With DFT-r2SCAN, we obtain for cubic Ti$_{6}$OsSi (space group Pm-3, #200) a formation enthalpy of -0.40 eV per atom. With DFT-HSE06, we obtain for rhombohedral In$_{6}$ReO$_{12}$ (space group R-3, #148) a theoretical direct band gap of 1.31 eV. With r²SCAN, intrinsic part, bands filled at 300 K, we obtain for tetragonal LaBiTe (space group P4/nmm, #129) a σ$_{SH}$ (r2SCAN, spin ∥ spin current) of 106 ħ/e S/cm and a spin Hall conductivity (r2SCAN) of 259 ħ/e S/cm. With DFT-r2SCAN, we obtain for trigonal LiCaPO$_{4}$ (lithium calcium orthophosphate) (space group P31c, #159) a theoretical direct band gap of 5.79 eV. Calculations on cubic Na$_{3}$Li$_{3}$Fe$_{3}$(PO$_{4}$)$_{4}$ (space group I2$_{1}$3, #199) with r²SCAN+U, with HSE06's ε∞ yield a highest Γ-point phonon frequency including LO–TO splitting of 1138 cm^-1 and an inverse effective dielectric constant (1/ε$_{∞}$ − 1/ε_0) of 0.297. With r²SCAN with independent particles and HSE06's gap, where absorption reaches 1 per μm, we obtain for rhombohedral MoO$_{2}$Cl$_{2}$ (molybdenum dioxydichloride) (space group R32, #155) (remark: by direct transitions alone, 0.12 eV above the indirect gap) an absorption onset (α = 1 μm⁻¹) of 3.56 eV. With r²SCAN+rVV10, we obtain for orthorhombic ordered Mg$_{0.5}$Cd$_{0.5}$As$_{2}$ (space group F222, #22) a magnetization M of 0.00 μB/atom. With DFT-PBEsol, we obtain for the monoclinic ordered MgHf$_{0.5}$Zr$_{1.5}$N$_{3}$ (1 0 -1) surface (space group C2/m, #12) a specific surface energy of 1.42 J/m². Calculations on rhombohedral Cu$_{3}$FeTa$_{3}$O$_{12}$ (space group R-3, #148) (temperature: 300) with Boltzmann equation in PET-OMat, on a structure that the potential relaxed and DFT didn't (remark: without scattering by spins) yield a MLIP-BTE ⟨κ$_{lat}$⟩ at 300 K of 8.13 W/(m K), a largest principal value of the lattice thermal conductivity tensor at 300 K (machine learning interatomic potential, phonon BTE) of 9.21 W/(m K), a lattice contribution to the thermal conductivity at 300 K, minimized over direction (Boltzmann equation, ML interatomic potential) of 7.59 W/(m K), a ratio of maximum to minimum directional lattice thermal conductivity at 300 K from the Boltzmann transport equation with a machine learning interatomic potential of 1.21, a mean phonon thermal conductivity κ$_{ph}$ at 300 K for isotopically pure material (Boltzmann transport, machine-learned force field) of 8.18 W/(m K) and a lattice thermal conductivity κ$_{a}$ at 300 K (Boltzmann transport, ML potential) of 7.59 W/(m K). With DFT-r2SCAN, we obtain for ZnV4Se8 (space group F-43m) a formation enthalpy of -0.93 eV per atom. Calculations on the (10-17) surface of HfTi4Mo3 (space group R-3m) with DFT-r2SCAN yield an E$_{vac}$ − E$_{F}$ of 3.67 eV. Calculations on trigonal ZnGa$_{2}$ON$_{2}$ (space group P3m1, #156) with DFT-HSE06 yield a theoretical direct band gap of 1.86 eV, a theoretical electronic band gap E$_{g}$ with SOC included of 1.85 eV, a volumetric mass density of 5.96 g/cm3 and a decomposition energy (negative if stable) of 24 meV per atom.